DFT results

compound & space group & theory & density of electronic states at εF [per eV per atom] \\
\hline
Sr(BF4)3 & P63/m & DFT (r2SCAN) & 0.71 \\
La2Cu2Ga3 & Cmcm & DFT (r2SCAN) & 0.78 \\